With PBEsol, we obtain for neutral Ir_{Zn} in SrIrZnO5 (C2/c, No. 15) (32-atom supercell) a density of states within about 0.4 eV of the Fermi level of 0.578 states/eV per atom, a spin polarisation near the Fermi level of -2.53 %, a net spin moment of the cell of 0.592 μB and a largest spin moment on one atom of 0.356 μB.
With r²SCAN, we obtain for InSb2Te4 (R-3m) a density of states within about 0.2 eV of the Fermi level of 0.421 states/eV per atom.
Calculations on a neutral Pb-on-Te antisite (next to 1 Mg, 2 Pb and 3 Sn) in MgPbSn2Te4 (P2/m) (32-atom cell, from the pure elements) with GAM (remark: doubtful: it includes the strain energy of another functional's geometry) yield a formation energy of 1.93 eV.
With MVS, we obtain for copper(II) metasilicate (CuSiO3) (Pmma, No. 51) (remark: not the ground state) a largest spin moment on one atom of 0.664 μB.
With PBEsol, we obtain for Mn3Cr3Fe5Si5 (R3m, No. 160) (remark: doubtful) a density of 7.122 g/cm³, a mean distance to the nearest neighbour of 2.369 Å, a lattice constant a of 7.879 Å, a lattice constant c of 9.634 Å, a mean distance from Fe to its 14 nearest neighbours of 2.569 Å and a mean distance from Cr to its 14 nearest neighbours of 2.576 Å.
With BLYP, we obtain for the (001) face of sodium acid fluoride (NaHF2) (Pnnm, No. 58) (film 8.6 angstroms in thickness) an ionization potential of 7.91 eV.
With HSE12s, we obtain for a (001)-oriented Sc3Au2Ga4 surface (C2/m, No. 12) (film 7.3 angstroms in thickness) a calculated band gap of 0.00 eV.
Calculations on neutral V_{Ag} in Ag2RhCl6 (R-3, No. 148) (pure-element reservoirs, 36-atom supercell) with OFR2 (remark: doubtful: it includes the strain energy of another functional's geometry) yield a formation energy of 1.01 eV.